Simulation summary

compound; space group; system; measured; method; computed VBM–CBM gap [eV]
ordered Sn₀.₇₅Ge₀.₂₅O₂; Immm, No. 71; -; -; PBEsol; 0.89
AsPTe2S4; P1; -; -; HSE06; 1.48
Fe2NiSn; P4/mmm; on the lattice of Ir2NiSn; -; HSE06; 0.00
Li3SbS3; R-3; +2% biaxial strain in the (0001) plane, other dimensions held; -; HSE06; 2.82
Ba₂IrPtO₆; Fm-3m, No. 225; -; -; mBEEF; 0.00
ScZr₄TiGe₄; P4/m, No. 83; -; -; optB86b-vdW; 0.00
ordered VSe₁.₇₅S₀.₂₅; P3m1, No. 156; no spin; -; HSE06+D3(BJ); 0.00
AlN; Fm-3m; -; AlN (wurtzite, P63mc): band gap 6.2 eV (298 K); HSE12; 6.64
beta-B2O3; Cmc21; -; B2O3 (phase not stated): band gap 9.0 eV; WC; 8.57
CdGa₄P₄S; R3m, No. 160; -; -; HSE06; 2.43
Sc₂AlNbO₇; C2/m, No. 12; C2/m order with 100% unlike pairs; -; HSE06; 5.35
AgNaIn₂Te₄; I-4, No. 82; -; -; r²SCAN0; 2.26
MnNiSeS; Pmm2; -1% uniaxial strain along [010]; -; rev-vdW-DF2; 0.00
GePb₈C₃; P3m1, No. 156; -1% biaxial strain in the (0001) plane; -; HSE06; 0.00
In4GeO3; I4/mmm; -; -; r2SCAN; 0.00
trirutile ZnTa₂O₆; -; +1.5% biaxial strain in the (100) plane; unstrained ZnTa2O6 (Pbcn): band gap 4.36 eV; HSE06; 4.35